First-principles data

* Ni2Si5P7 [C2]: r2SCAN formation enthalpy -0.30 eV per atom